First-principles data

TaV2 [Cmcm, no. 63]
functional: HSEsol+SOC
computed bandgap: 0.00 eV
expt.: TaV2 (C-15, Fd-3m): band gap = 0 eV (a metal, no gap)

Cd2PbS2Te [P3m1], on the lattice of Cd2HgS2Te
functional: LDA
computed bandgap: 0.55 eV

TiMo3S4Te4 [P3m1, no. 156]
functional: HSE06+D3(BJ)
computed bandgap: 0.00 eV

ordered Cs0.5Rb0.5CdP [P4mm, no. 99], +1.6% biaxial strain in the (001) plane
functional: LDA
computed bandgap: 0.24 eV

Cs2PdF3Cl [Amm2]
functional: r²SCAN+D3(BJ)-ATM
computed bandgap: 2.21 eV

Pt4Pd3In [I4/mmm, no. 139]
functional: LDA
computed bandgap: 0.00 eV

Na2Li2SnO4 [C2/m, no. 12], +3% uniaxial strain along [100], other dimensions held
functional: HSE06
computed bandgap: 3.74 eV

LaRuGeN [P4/nmm]
functional: PBEsol+DMFT
computed bandgap: 0.00 eV

KInCl4 [I4_1/a, no. 88]
functional: HSE06
computed bandgap: 5.00 eV

Y2LuAlO6 [R-3], -1% biaxial strain in the (10-10) plane
functional: HSE06
computed bandgap: 5.81 eV

CaAu2SiSTe3 [Cm, no. 8]
functional: GW (G0W0 from r²SCAN)
computed bandgap: 1.36 eV

Cs2Pd3Se4 [Fmmm, no. 69]
functional: HSE06
computed bandgap: 1.89 eV

Ru4NiPd3P4 [P-43m]
functional: WC
computed bandgap: 0.00 eV

LuInGa2N4 [P3m1], on the lattice of ScInGa2N4
functional: WC
computed bandgap: 0.99 eV

RbAsH2 [Imm2, no. 44]
functional: HSE06@PBE
computed bandgap: 2.33 eV

WMo2Cr [F-43m], -1.5% biaxial strain in the (001) plane
functional: LAK
computed bandgap: 0.00 eV